{"formula": "BeAg2SiTe4", "sg": "No. 121", "xc": "HSE06", "theoretical band gap [eV]": 0.88}
{"formula": "Hf4CO", "sg": "No. 10", "xc": "MS0", "density of states within about 0.2 eV of the Fermi level [states/eV per atom]": 0.690}
{"formula": "ZrRuFeSi", "sg": "F-43m", "xc": "r2SCAN+rVV10", "hole mass (harmonic mean over directions) [m_e]": 0.285}
{"formula": "Ba2SrAs2O8", "sg": "No. 166", "xc": "vdW-DF3-opt2", "volume [Å³/atom]": 15.3}
{"formula": "LiNbO3-type LiTaO3", "xc": "r2SCAN", "mean lattice thermal conductivity at 300 K [W/(m K)]": 6.768, "lattice thermal conductivity across the c axis at 300 K [W/(m K)]": 6.049, "lattice thermal conductivity along the c axis at 300 K [W/(m K)]": 8.207, "mean lattice thermal conductivity at 300 K with a single isotope of each element [W/(m K)]": 6.779, "observed": "thermal conductivity 4.2 W/(m K) (single crystal)"}
{"formula": "Cd2PbSe2S2", "sg": "No. 42", "xc": "TASK", "hole mass (harmonic mean over directions) [m_e]": 0.453}
{"formula": "NbNiCuIn", "sg": "No. 216", "xc": "BLYP", "elastic constant C44 [GPa]": 65.11, "Poisson's ratio (Hill average)": 0.373, "longitudinal speed of sound in a polycrystal [km/s]": 4.851, "transverse speed of sound in a polycrystal [km/s]": 2.182, "elastic Debye temperature [K]": 292.0}
{"formula": "Ca2In2S5", "sg": "No. 164", "case": "(0001)-plane biaxial strain: +0.8%", "xc": "HSE06+D3", "theoretical smallest direct gap [eV]": 1.641, "energy relative to the unstrained cell [meV/atom]": 0.979, "mean in-plane stress, positive in tension [GPa]": 0.794}
{"formula": "RuPd2NiGe2", "sg": "No. 115", "xc": "PBEsol", "lowest optical phonon at the zone centre (negative if imaginary) [cm⁻¹]": 81.67, "resistivity from phonons at 300 K (in the basal plane) [μΩ cm]": 61.29, "resistivity from phonons at 300 K (along c) [μΩ cm]": 87.24, "electron-phonon coupling constant λ": 0.895, "electrons' mean free path at 300 K [nm]": 2.093}
{"formula": "MnCoB", "sg": "No. 46", "xc": "SevenNet-0 (machine-learned potential)", "volume [Å³/atom]": 8.9}
{"formula": "CuAu2Zn", "sg": "No. 123", "xc": "PBEsol", "bulk modulus [GPa]": 158}
{"formula": "TiSnO4", "sg": "I-4m2", "case": "+4.5% biaxial strain in the (001) plane, other dimensions held", "xc": "PBEsol", "theoretical band gap [eV]": 2.15}